optB88-vdW//r²SCAN+rVV10 predicts that trimethylamine adsorbed on clean (0001) surface of ruthenium (1.01 nm² cell) (remark: not checked against measurements) has a molecular adsorption energy (negative if bound) of -1.32 eV.